| formula | space group | case | theory | remark | result |
|---|---|---|---|---|---|
| NbMo3S8 | Imm2, orthorhombic | N-for-S substitution (NS) (site 4 of 4), 6.25% N | PBE+D3(BJ) | doubtful: the average over energy may be far from the value at the Fermi level itself, and can even change the other way | DOS near E_F (about ±0.4 eV) 0.246 states/eV per atom |
| Ti3VO8 | Cmmm | - | DFT-r2SCAN | doubtful | DOS near E_F (about ±0.4 eV) 0.158 states/eV per atom |
| NbWSe3Te | P3m1 | - | optB88-vdW | doubtful: the average over energy may be far from the value at the Fermi level itself, and can even change the other way | DOS near E_F (about ±0.4 eV) 0.472 states/eV per atom |
| Na2CdPb | F-43m, cubic | neutral Cd-on-Pb antisite (CdPb), 32-atom cell | DFT-PBE | - | DOS near E_F (about ±0.4 eV) 0.259 states/eV per atom |
| infinite-layer CaCuO2 | - | neutral Ca vacancy (VCa), 32-atom cell | optB88-vdW | - | DOS near E_F (about ±0.4 eV) 0.256 states/eV per atom |
| Hf4TiCrN6 | Cmmm, orthorhombic | - | DFT-PBEsol | - | DOS near E_F (about ±0.4 eV) 0.344 states/eV per atom; degree of spin polarisation around E_F 4.76 %; largest atomic spin magnetic moment 2.604 Bohr magnetons |
| SnGe | Fmmm, orthorhombic | - | DFT-PBE | - | DOS near E_F (about ±0.4 eV) 0.417 states/eV per atom |
| FeRu2Co3Ni6 | Cm, monoclinic | - | DFT-PBEsol | - | DOS near E_F (about ±0.4 eV) 1.389 states/eV per atom; degree of spin polarisation around E_F -31.95 %; largest atomic spin magnetic moment 2.239 Bohr magnetons; mixing energy relative to FeCoNi2 and RuCoNi2 in the R3m structure -9.922 meV atom⁻¹ |
| ZrTiN2 | R-3m, rhombohedral | neutral Ti vacancy (VTi), 28-atom cell | DFT-PBEsol | - | DOS near E_F (about ±0.4 eV) 0.283 states/eV per atom |
| CuAl2-type Zr2Ni | - | neutral interstitial C atom (C_i), 24-atom cell | PW91 | - | DOS near E_F (about ±0.4 eV) 1.107 states/eV per atom |
| Ti4NbN5 | Immm, orthorhombic | O-for-N substitution (ON) (site 3 of 3), 10% O | DFT-PBE | - | DOS near E_F (about ±0.4 eV) 0.438 states/eV per atom |
| MoReS2Te2 | Imm2, orthorhombic | Bi-for-Re substitution (BiRe), 1 in 4 | DFT-r2SCAN | - | DOS near E_F (about ±0.4 eV) 0.404 states/eV per atom |